{"compound": "Ta_Al at the Σ3 (111)[1-10] STGB in CsCl-type RuAl", "system": "substituting on the most compressed Al site, one solute atom per 0.62 nm²", "method": "r²SCAN", "remark": "not checked against measurements", "segregation energy from a substitutional site in bulk RuAl (negative if bound) [eV]": 0.62}